Calculations on a TiWAl(001) slab [Fmm2] (20.9 Å thick) with WC yield a work function of 4.29 eV. With SevenNet-0 (machine-learned potential), we obtain for Ga$_5$As$_4$Sb [R3m] (remark: without LO-TO splitting) a top optical phonon of 217 cm⁻¹.